DFT results

Q: What does r2SCAN give for MoPd2Au2 (space group P-3m1)?
A: The orbital-resolved DOS at EF for Mo 4d (eV⁻¹ per Mo atom) is 1.77, the orbital-resolved DOS at EF for Pd 4d (eV⁻¹ per Pd atom) is 0.80 and the orbital-resolved DOS at EF for Au 5d (eV⁻¹ per Au atom) is 0.11.

Task: estimate the r2SCAN result for Ca2Co2Ir3B4 (space group Fmmm).
Answer: orbital-resolved DOS at EF for Ca 3d (eV⁻¹ per Ca atom) 0.18, orbital-resolved DOS at EF for Co 3d (eV⁻¹ per Co atom) 0.61, orbital-resolved DOS at EF for Ir 5d (eV⁻¹ per Ir atom) 0.49 and orbital-resolved DOS at EF for B 2p (eV⁻¹ per B atom) 0.33

Q: What does r2SCAN give for Ga4Ag2Ba3 (space group C2/m, #12)?
A: The orbital-resolved DOS at EF for Ba 5d (eV⁻¹ per Ba atom) is 0.52, the orbital-resolved DOS at EF for Ag 4d (eV⁻¹ per Ag atom) is 0.063, the orbital-resolved DOS at EF for Ga 4s (eV⁻¹ per Ga atom) is 0.030 and the orbital-resolved DOS at EF for Ga 4p (eV⁻¹ per Ga atom) is 0.58.

Q: What does r2SCAN give for Ho3Ir2Ge3 (space group Cmcm)?
A: The orbital-resolved DOS at EF for Ho 5d (eV⁻¹ per Ho atom) is 0.36, the orbital-resolved DOS at EF for Ir 5d (eV⁻¹ per Ir atom) is 0.40, the orbital-resolved DOS at EF for Ge 4s (eV⁻¹ per Ge atom) is 0.015 and the orbital-resolved DOS at EF for Ge 4p (eV⁻¹ per Ge atom) is 0.26.